DFT results

With hybrid DFT (HSE06), we obtain for an O atom (bonded to 4 Hf at 2.12 to 2.63 Å; 2.6 Å from the defect's centre; 2.6 Å into the monoclinic HfO2 from the interface) at an O vacancy (charge -1; spin moment 1 μB; 1.5 Å into the monoclinic HfO2 from the interface) in a stack of monoclinic HfO2(001) on amorphous SiO2 (remark: one small model of the interface) a ground-state IAO charge of O of -0.79 e.
Calculations on an O atom (bonded to 2 Si at 1.61 to 1.69 Å with an angle of 117°; 3.0 Å from the defect's centre; 0.4 Å into the amorphous SiO2 from the interface) at a Ge dangling bond (backed by two Si and one Ge) (charge -1; 1.0 Å into the Si0.5Ge0.5 from the interface) in a stack of SiO$_2$/relaxed Si$_{0.5}$Ge$_{0.5}$(001) with hybrid DFT (HSE06) (remark: one small model of the interface; the alloy is an ordered stand-in) yield a ground-state IAO charge of O of -0.90 e.
With hybrid DFT (HSE06), we obtain for an O atom (bonded to 3 Hf at 2.04 to 2.18 Å; 0.9 Å into the amorphous HfO2 from the SiO2/HfO2 interface nearest the channel's upper face) in a stack of La-doped HfO2/SiO2 on Si(001) (remark: one small model of the interface) a ground-state IAO charge of O of -0.81 e.
Calculations on an O atom (bonded to 3 Hf at 2.03 to 2.16 Å; 7.2 Å into the amorphous HfO2 from the interface) in a stack of HfO2 on Si(001) with hybrid DFT (HSE06) (remark: one small model of the interface) yield a ground-state IAO charge of O of -0.75 e.
Calculations on an O atom (bonded to 4 Al at 1.81 to 2.01 Å; 5.8 Å into the amorphous Al2O3 from the interface) in a stack of overlayer of Al$_2$O$_3$ on (001)-oriented In$_{0.5}$Ga$_{0.5}$As terminated by arsenic atoms with hybrid DFT (HSE06) (remark: one small model of the interface; the alloy is an ordered stand-in) yield a ground-state IAO charge of O of -0.86 e.
With hybrid DFT (HSE06), we obtain for an O atom (bonded to 2 Si at 1.61 to 1.62 Å with an angle of 122°; 3.3 Å from the defect's centre; 0.5 Å into the amorphous SiO2 from the interface) at a Si dangling bond (backed by three Si, a centre of the Pb family) (charge 0; spin moment 1 μB; 2.2 Å into the Si from the interface) in a stack of SiO2 on Si(110) (model 2) (remark: one small model of the interface) a ground-state IAO charge of O of -0.90 e.
With hybrid DFT (HSE06), we obtain for an O atom (bonded to 3 Hf at 2.06 to 2.12 Å; 1.5 Å from the defect's centre; 5.9 Å into the amorphous HfO2 from the interface) at interstitial H (charge +1; 4.7 Å into the amorphous HfO2 from the interface) in a stack of bilayer of a-HfO$_2$ on top of a-Al$_2$O$_3$ (remark: one small model of the interface) a ground-state IAO charge of O of -0.78 e.
With hybrid DFT (HSE06), we obtain for an O atom (bonded to 1 H at 0.99 Å and 3 Hf at 2.13 to 2.67 Å; bonded to the added H; 2.6 Å into the amorphous HfO2 from the interface) at interstitial H (charge +1; 1.7 Å into the amorphous HfO2 from the interface) in a stack of bilayer of a-HfO$_2$ on top of a-InGaZnO$_4$ (remark: one small model of the interface) a ground-state IAO charge of O of -0.78 e.